crystal & system & theory & remark & result \\
\hline
CH$_3$NH(ads) → CH$_3$N(ads) + H(ads) on the Mo(111) surface & - & harmonic transition-state theory on RPBE//rev-vdW-DF2 & - & log10 k$_{fwd}$ (s⁻¹) at 200 °C 4.1; log10 k$_{fwd}$ (s⁻¹) at 300 °C 5.7; log10 k$_{fwd}$ (s⁻¹) at 400 °C 6.9; log10 of the reverse rate constant in s⁻¹ at 300 °C, per site at unit coverages 3.9 \\
formation of Mo(NH)* and O* from MoO(NH)* on the Mo/N-terminated β-Mo$_2$N(001) slab & - & harmonic transition-state theory on optB88-vdW//rev-vdW-DF2 & the same calculation in rev-vdW-DF2 missed its lab check on barriers; the saddle has no imaginary mode on a rigid slab & log10 k$_{fwd}$ (s⁻¹) at 200 °C -8.6; log10 k$_{fwd}$ (s⁻¹) at 300 °C -4.8; log10 k$_{fwd}$ (s⁻¹) at 400 °C -2.1 \\
CH$_3$N(CH$_2$)CH$_3$(ads) → CH$_3$N(CH)CH$_3$(ads) + H(ads) on the Rh(111) surface & - & harmonic transition-state theory on rev-vdW-DF2 & this method missed its lab check on barriers & log10 k$_{fwd}$ (s⁻¹) at 200 °C 9.8; log10 k$_{fwd}$ (s⁻¹) at 300 °C 10.4; log10 k$_{fwd}$ (s⁻¹) at 400 °C 10.7; log10 of the reverse rate constant in s⁻¹ at 300 °C, per site at unit coverages 7.5 \\
the reaction Ru(C6H6)(chd)* → Ru(chd)* + C6H6* on Ru(0001) precovered with 7.5 O per nm² & 1.59 nm² cell, chd: 1,3-cyclohexadiene & harmonic transition-state theory on rev-vdW-DF2 & this method missed its lab check on clean surfaces' barriers; DFT didn't follow the whole path; the saddle is mainly another motion than the bond's breaking; may be too fast, as any rise to the separated fragments isn't counted & log10 k$_{fwd}$ (s⁻¹) at 200 °C 0.1; log10 k$_{fwd}$ (s⁻¹) at 300 °C 2.3; log10 k$_{fwd}$ (s⁻¹) at 400 °C 3.8 \\
Ti(CH$_3$CH(CH$_2$)CH$_3$)(CH$_3$)Cl$_2$(ad) → Ti(CH$_3$C(CH$_2$)CH$_3$)(CH$_3$)Cl$_2$(ad) + H(ad) (Al$_3$Ti(110) slab, Al termination) & - & harmonic transition-state theory on optB88-vdW//rev-vdW-DF2 & the same calculation in rev-vdW-DF2 missed its lab check on barriers; further bonds break past the saddle & log10 k$_{fwd}$ (s⁻¹) at 200 °C 4.4; log10 k$_{fwd}$ (s⁻¹) at 300 °C 5.9; log10 k$_{fwd}$ (s⁻¹) at 400 °C 7.0; log10 of the reverse rate constant in s⁻¹ at 300 °C, per site at unit coverages 9.0 \\
dissociation step EtC5H5(ad) → EtC5H4(ad) + H(ad) on the Co(0001) facet & EtCpH: 1-ethylcyclopentadiene & harmonic transition-state theory on optB88-vdW//rev-vdW-DF2 & the same calculation in rev-vdW-DF2 missed its lab check on barriers & log10 k$_{fwd}$ (s⁻¹) at 200 °C 10.6; log10 k$_{fwd}$ (s⁻¹) at 300 °C 11.1; log10 k$_{fwd}$ (s⁻¹) at 400 °C 11.4; log10 of the reverse rate constant in s⁻¹ at 300 °C, per site at unit coverages 4.9; log10 of the fraction of gas-phase collisions with the surface that lead to reaction at 300 °C 0.0 \\
Ta(CH$_3$O)(NH)* → Ta(NH)* + CH$_3$O* on the N-terminated ε-TaN(10-11) surface & - & harmonic transition-state theory on optB88-vdW//rev-vdW-DF2 & the same calculation in rev-vdW-DF2 missed its lab check on barriers & log10 k$_{fwd}$ (s⁻¹) at 200 °C 2.6; log10 k$_{fwd}$ (s⁻¹) at 300 °C 4.3; log10 k$_{fwd}$ (s⁻¹) at 400 °C 5.4; log10 of the reverse rate constant in s⁻¹ at 300 °C, per site at unit coverages 6.8 \\
the reaction CH2CH* → CH2* + CH* on Al-terminated RuAl(100) & - & harmonic transition-state theory on RPBE//rev-vdW-DF2 & - & log10 k$_{fwd}$ (s⁻¹) at 200 °C -11.0; log10 k$_{fwd}$ (s⁻¹) at 300 °C -7.0; log10 k$_{fwd}$ (s⁻¹) at 400 °C -4.2; log10 of the reverse rate constant in s⁻¹ at 300 °C, per site at unit coverages 0.4 \\
SiH$_3$Cl* → SiH$_2$Cl* + H* on the Si-terminated tetragonal MoSi$_2$(112) surface & - & harmonic transition-state theory on optB88-vdW//rev-vdW-DF2 & the same calculation in rev-vdW-DF2 missed its lab check on barriers & log10 k$_{fwd}$ (s⁻¹) at 200 °C 7.7; log10 k$_{fwd}$ (s⁻¹) at 300 °C 8.3; log10 k$_{fwd}$ (s⁻¹) at 400 °C 8.8; log10 of the reverse rate constant in s⁻¹ at 300 °C, per site at unit coverages -0.3; log10 of the fraction of gas-phase collisions with the surface that lead to reaction at 300 °C -3.5 \\
NHNH* → 2 NH* on Ir(111) & - & harmonic transition-state theory on rev-vdW-DF2 & this method missed its lab check on barriers & log10 k$_{fwd}$ (s⁻¹) at 200 °C 2.5; log10 k$_{fwd}$ (s⁻¹) at 300 °C 4.3; log10 k$_{fwd}$ (s⁻¹) at 400 °C 5.6; log10 of the reverse rate constant in s⁻¹ at 300 °C, per site at unit coverages -8.9; log10 of the fraction of gas-phase collisions with the surface that lead to reaction at 300 °C 0.0 \\
surface decomposition of CCCHCCF* to CCCHCC* + F* on the Al termination of θ-CuAl$_2$(001) & - & harmonic transition-state theory on optB88-vdW//rev-vdW-DF2 & the same calculation in rev-vdW-DF2 missed its lab check on barriers & log10 k$_{fwd}$ (s⁻¹) at 200 °C 8.8; log10 k$_{fwd}$ (s⁻¹) at 300 °C 9.6; log10 k$_{fwd}$ (s⁻¹) at 400 °C 10.1; log10 of the reverse rate constant in s⁻¹ at 300 °C, per site at unit coverages -4.6 \\
loss of one F atom from adsorbed CH$_3$F to the Al/Ni-terminated NiAl(110) surface, leaving CH$_3$* and F* & - & harmonic transition-state theory on RPBE//rev-vdW-DF2 & the reactant is unbound in this method, so this means little & log10 k$_{fwd}$ (s⁻¹) at 200 °C 5.7; log10 k$_{fwd}$ (s⁻¹) at 300 °C 7.0; log10 k$_{fwd}$ (s⁻¹) at 400 °C 7.9 \\
CHCHCHCHCHC* dissociation into CHCHCCHCHC* and H* on the Si-terminated C49-TiSi$_2$(021) surface (a < c < b) & - & harmonic transition-state theory on optB88-vdW//rev-vdW-DF2 & the same calculation in rev-vdW-DF2 missed its lab check on barriers; the barrier may be far too high, as the path may not begin at the reactant's lowest pose & log10 k$_{fwd}$ (s⁻¹) at 200 °C 7.0; log10 k$_{fwd}$ (s⁻¹) at 300 °C 8.1; log10 k$_{fwd}$ (s⁻¹) at 400 °C 8.9 \\